Calculated properties

HSE predicts that interstitial Mo in In4AsP3 (P-43m) (an ordered alloy) has a shortest Mo–P bond length, q = +4 of 2.40 Å, a shortest Mo–P bond length, q = +2 of 2.71 Å, a shortest Mo–P bond length, q = +1 of 2.77 Å and a shortest Mo–P bond length, q = 0 of 2.46 Å.

DD-RSH-CAM predicts that a molybdenum atom occupying an aluminum lattice site in ordered Ga0.25Al0.75P (P-43m) (ordered alloy) has a shortest Mo–P bond length, q = +1 of 2.37 Å, an off-center distance of the Mo dopant, charge state +1 of 0.01 Å, a shortest Mo–P bond length, q = 0 of 2.41 Å, an off-center distance of the Mo dopant, charge state 0 of 0.07 Å, a shortest Mo–P bond length, q = -1 of 2.44 Å and an off-center distance of the Mo dopant, charge state -1 of 0.02 Å.